Calculated properties

compound; case; theory; remark; thermochemical threshold energy at 0 K [eV]
gas-phase dissociative electron attachment e⁻ + RhCp(C2Me2) → Rh(C2Me2)⁻ + Cp; C2Me2: 2-butyne; r2SCAN-D4//ωB97X-D3(BJ); not checked against measurements; 3.29
electron-attachment-induced cleavage of vapor-phase TaHF3 into neutral TaHF2 and the atomic fluorine anion; -; PBE0-D3(BJ)//ωB97X-D3(BJ); "not checked against measurements; a ground state's spin is unsure"; 2.66
gas-phase dissociative electron attachment e⁻ + Te(vinyl)Cl → TeCl + C2H3⁻; -; CCSD(T)//ωB97X-D3(BJ); not checked against measurements; 1.94
gas-phase dissociative electron attachment e⁻ + NHSiMe3 → (CH3)3SiN + H⁻; parent molecule: trimethylsilylaminyl radical; CCSD(T)//ωB97X-D3(BJ); not checked against measurements; 3.36
gas-phase dissociative electron attachment e⁻ + As(tBu)Cl2 → As(tBu)Cl + Cl⁻; -; PBE0-D3(BJ)//ωB97X-D3(BJ); not checked against measurements; -0.17
formation of the AsH2⁺/NCO⁻ ion pair in electron collisions with free AsH2(NCO) molecules; -; r2SCAN-D4//ωB97X-D3(BJ); not checked against measurements; 9.36
gas-phase dissociative ionization e⁻ + SiMeEt → SiEt + CH3⁺ + 2 e⁻; -; r2SCAN-D4//ωB97X-D3(BJ); not checked against measurements; 13.07
gas-phase ion-pair formation e⁻ + SiMe(NC4H8) → Si(NC4H8)⁺ + CH3⁻ + e⁻; ligand: pyrrolidino; PBE0-D3(BJ)//ωB97X-D3(BJ); not checked against measurements; 9.44
gas-phase dissociative ionization e⁻ + C5Me5H → C5Me5 + H⁺ + 2 e⁻; parent molecule: pentamethylcyclopentadiene; r2SCAN-D4//ωB97X-D3(BJ); -; 16.66
the gas-phase dissociative electron attachment e⁻ + Mo(iPrCp)2H2 → Mo(iPrCp)H2⁻ + iPrCp; -; ωB97M-V//ωB97X-D3(BJ); "not checked against measurements; the double hybrid and the other functionals disagree; a ground state's spin is unsure"; 3.85
electron-attachment-induced cleavage of vapor-phase GeOBr2 into neutral GeBr2 and the atomic oxygen anion; -; CCSD(T)//ωB97X-D3(BJ); not checked against measurements; 2.12
dissociative attachment process e + AsFBr → Br + AsF⁻ in the gas phase; -; CCSD(T)//ωB97X-D3(BJ); not checked against measurements; 1.65
dissociative electron attachment to gas-phase Co(CO)2(NO)(NH3) producing Co(CO)2(NO)⁻ and NH3; -; r2SCAN-D4//ωB97X-D3(BJ); not checked against measurements; -0.93
gas-phase dissociative ionization e⁻ + MoCl2(NCMe)2 → MoCl2(NCMe)⁺ (rearranged) + MeCN + 2 e⁻; NCMe: acetonitrile; r2SCAN-D4//ωB97X-D3(BJ); not checked against measurements; 8.08
the gas-phase dissociative electron attachment e⁻ + Te(NMe2) → Te + NMe2⁻; -; ωB97M-V//ωB97X-D3(BJ); not checked against measurements; 1.37
H⁺ fragment ion production via e⁻ + GeH3 → GeH2 + H⁺ + 2e⁻ in the gas phase; -; CCSD(T)//ωB97X-D3(BJ); not checked against measurements; 16.04
gas-phase dissociative electron attachment e⁻ + NHiPr → (CH3)2CNH + H⁻; parent molecule: isopropylaminyl radical; ωB97M-V//ωB97X-D3(BJ); not checked against measurements; 0.21
the gas-phase dissociative ionization e⁻ + SeI4 → SeI3 + I⁺ + 2 e⁻; -; B2GP-PLYP-D3(BJ)//ωB97X-D3(BJ); not checked against measurements; 10.97
gas-phase dissociative ionization e⁻ + Se(NMe2)2 → Se(NMe2) + NMe2⁺ + 2 e⁻; -; PBE0-D3(BJ)//ωB97X-D3(BJ); "not checked against measurements; a ground state's spin is unsure; the ion is taken intact, though it has a lower isomer"; 10.38
gas-phase ion-pair formation e⁻ + BCl2(NMe3) → BCl2⁻ + NMe3⁺ + e⁻; -; CCSD(T)//ωB97X-D3(BJ); not checked against measurements; 7.91
gas-phase dissociative ionization e⁻ + InMe(NMe3) → InMe⁺ + NMe3 + 2 e⁻; -; PBE0-D3(BJ)//ωB97X-D3(BJ); not checked against measurements; 7.76
gas-phase DI process e⁻ + Fe(CO)2(NO)2 → 2e⁻ + Fe(CO)2(NO)⁺ + NO; -; B2GP-PLYP-D3(BJ)//ωB97X-D3(BJ); not checked against measurements; 8.60
gas-phase ion-pair formation e⁻ + InMe(acac) → InMe⁺ + acac⁻ + e⁻; acac: acetylacetonato; PBE0-D3(BJ)//ωB97X-D3(BJ); not checked against measurements; 6.98
gas-phase dissociative ionization e⁻ + 1,2,4,5-C6H2F4 → C6HF4⁺ (SMILES Fc1[c]c(F)c(F)cc1F) + H + 2 e⁻; parent molecule: 1,2,4,5-tetrafluorobenzene; ωB97M-V//ωB97X-D3(BJ); "a ground state's spin is unsure; spin-contaminated"; 14.43